W(N(CH3)2)2 adsorbed on W(110) by rev-vdW-DF2 -> shortest bond from adsorbate W to surface W 2.51 Å, shortest bond from adsorbate N to surface W 2.23 Å, W-N bond length within the adsorbate 2.12 Å, C-N bond length within the adsorbate 1.48 Å